Rb2AgVS4 [Fddd] / G0W0 from r2SCAN (with r2SCAN's spin-orbit coupling added) / calculated minimum direct band gap (G0W0+SOC) 2.89 eV / calculated G₀W₀+SOC gap difference Eg(direct) − Eg(fundamental) 0.09 eV
Cu3AsSe4 [Pmn2_1] / r²SCAN / shear modulus of elasticity 28 GPa / Young's modulus E 74 GPa [experimental value: Cu3AsSe4 (I-42m): shear modulus = 25.2 GPa (298 K, ultrasound), Young's modulus = 70 GPa (298 K)]
Rb2Ba6Sb5HO(110) slab [I4/mcm] / r2SCAN+rVV10 / specific surface energy 0.64 J/m^2
osarsite (OsAsS) [P21/c] / G0W0 from r2SCAN (with r2SCAN's spin-orbit coupling added) / calculated minimum direct band gap (G0W0+SOC) 1.74 eV / calculated G₀W₀+SOC gap difference Eg(direct) − Eg(fundamental) 0.27 eV
Zr3S [P4_2/n] / r2SCAN+rVV10 / formation enthalpy -0.94 eV atom⁻¹
Lu16Bi15NbO48 [P1] / r²SCAN / formation enthalpy -2.55 eV atom⁻¹
CdZn2S3 [Cmc2_1] / r²SCAN / shear modulus of elasticity 28 GPa / Young's modulus E 73 GPa
MoRh18Zn10B8 [P4/mbm] / r²SCAN / formation enthalpy -0.42 eV atom⁻¹
Cs4HfSe4 [I-42m] / r2SCAN+rVV10 / average volume per atom 41.7 Å³/atom
ZrMn6Sn6 [P6/mmm] / r²SCAN / shear modulus of elasticity 54 GPa / Young's modulus E 128 GPa
DyGa3 [R-3m], (10-11) surface / r²SCAN / WF 4.27 eV
SnMo5O8 [P21/c] / r2SCAN+U (remark: the magnetic order is undecided) / highest magnetic moment on any atom 1.37 μ_B / net magnetization 0.00 T
Mn16AuCr7O32 [P-1] / HSE (remark: the magnetic order is undecided) / highest magnetic moment on any atom 4.06 μ_B / net magnetization 0.06 T / lowest energy among non-FM spin configurations, referenced to FM -43.3 meV per magnetic atom
Fe7PdSe16 [R-3] / r²SCAN / average volume per atom 16.5 Å³/atom
IrAl31Sb8As24 [R3m] / HSE / calculated energy gap 0.77 eV
Cu2HfGa [P6_3/mmc] / r2SCAN+rVV10 / total magnetic moment per atom 0.00 Bohr magnetons per atom